DFT results

Crystal  Space group  System  Theory  Remark  Result
orthorhombic In3P2As  Pmm2  neutral missing phosphorus atom (V_P) (site 1 of 3), cell size N_atoms = 24  r2SCAN  doubtful: the moment doesn't fit the electron count, so bands are partly filled on this k-mesh  net spin moment of the cell 0.861 μB; largest spin moment on one atom 0.094 μB
hexagonal RhAl3  P63/mmc  -  BLYP  -  density of states within about 0.2 eV of the Fermi level 0.206 states/eV per atom
Ti2NbMoSe8  Cm  neutral Se vacancy (site 6 of 8), 24-atom cell  r2SCAN  doubtful  density of states within about 0.4 eV of the Fermi level 0.345 states/eV per atom; spin polarisation near the Fermi level 20.03 %; net spin moment of the cell 2.158 μB; largest spin moment on one atom 0.707 μB
tetragonal IrNi4Zn5  P4/mmm  -  PBEsol  -  energy of formation -0.2 eV per atom
cubic KBaHgSb  F-43m  (110) surface, slab thickness = 5.8 Å  r²SCAN+rVV10  -  calculated smallest direct gap 1.250 eV
Pt3SeS5  -  sheet  PBEsol  -  lattice constant a 3.561 Å; lattice constant b 18.51 Å; height between the outermost atoms 2.617 Å
orthorhombic MnFe5Co6  Immm  neutral missing iron atom (V_Fe) (site 2 of 3), cell size N_atoms = 24  r2SCAN  -  density of states within about 0.4 eV of the Fermi level 0.422 states/eV per atom; spin polarisation near the Fermi level -37.53 %; net spin moment of the cell 52.94 μB; largest spin moment on one atom 3.390 μB
orthorhombic CoIr2Cu3Al3  Fmm2  -  MS1  doubtful: it includes the strain energy of another functional's geometry  energy of formation -0.4 eV per atom